GeSbSe (P-3m1, trigonal) | r2SCAN+rVV10 | net magnetization: 0.0 μB per atom
MnP (P63/mmc, hexagonal) | r²SCAN | calculated density: 5.06 g cm⁻³ | formation energy ΔE_cp relative to the most competing phases: -43 meV per atom | crystal binding energy relative to isolated atoms: 3.86 eV per atom | density of states at the Fermi energy: 0.52 per eV per atom; vs observed: MnP (Pnma): density = 5.776 g/cm³ (X-ray)
BaSrTiF6 (P4/nmm, tetragonal) | r2SCAN+U | net magnetization: 0.0 μB per atom
HfTi2N4 (R-3m, rhombohedral) | r²SCAN | volume: 14 Å³/atom
ZrTi2O5 (Cmc21, orthorhombic) | r2SCAN+U | calculated energy band gap: 1.4 eV
Os3IrB4 (P-6m2, hexagonal), no spin | r²SCAN | ΔH_f: -0.2 eV per atom
Ti4Ta7Mn (P4/mmm, tetragonal) | PBEsol | calculated density: 12.61 g cm⁻³ | formation energy ΔE_cp relative to the most competing phases: 113 meV per atom | density of states at the Fermi energy: 1.52 per eV per atom
TiSn3O5 (P-1, triclinic) | r2SCAN+rVV10 | calculated density: 5.43 g cm⁻³ | crystal binding energy relative to isolated atoms: 5.34 eV per atom
Fe2Pd (I4/mmm, tetragonal) | r²SCAN | maximum atomic magnetic moment μ_max: 3.07 μB | magnetisation μ_0M: 1.87 T | absolute spin polarisation at the Fermi level: 72 % | energy gain of the FM state over the most stable alternative spin configuration: 9.3 meV per magnetic atom
Hf3PtC2 (Cmcm), (170) surface | r²SCAN | E_surf: 1.7 J m⁻²
CaCuNiTe3 (P4/nmm, tetragonal) | r²SCAN | calculated density: 5.42 g cm⁻³ | formation energy ΔE_cp relative to the most competing phases: 172 meV per atom | crystal binding energy relative to isolated atoms: 3.49 eV per atom | density of states at the Fermi energy: 0.53 per eV per atom
RbKO (R-3m, rhombohedral) | r²SCAN | net magnetization: 0.0 μB per atom